Simulation summary

compound & system & theory & remark & result \\
\hline
MoCl$_{3}$ on Mo(110) & - & r2SCAN+rVV10//rev-vdW-DF2 & the same calculation in rev-vdW-DF2 missed its lab check; some starts fell apart, so it may be short-lived & adsorption energy (negative if bound) -4.88 eV; formation energy (against Mo(s), HCl(g) and H2(g)) -4.19 eV \\
H$_{2}$O adsorbed on OH-terminated Si(111), with one OH on each top Si atom & associative (non-dissociative) adsorption at 0.87 nm⁻² & ωB97M-V//r2SCAN+rVV10 & not checked against measurements; an idealized termination & adsorption energy (negative if bound) -0.75 eV \\
AlCl3/Cl/Si0.5Ge0.5(100)-(2×1) with 1 ML Cl, i.e. one Cl per surface dimer atom & associative (non-dissociative) adsorption at 0.82 nm⁻² & RPA@PBEsol//r2SCAN+rVV10 & not checked against measurements; one random arrangement of the alloy; counts from the monomer, though the vapour can be largely dimers & adsorption energy (negative if bound) -0.48 eV \\
PhSH adsorbed on hydroxylated α-Al2O3(0001), with 15.3 bridging OH per nm² & associative (non-dissociative) adsorption at 0.73 nm⁻² & ωB97M-V//r2SCAN+rVV10 & not checked against measurements & adsorption energy (negative if bound) -0.82 eV \\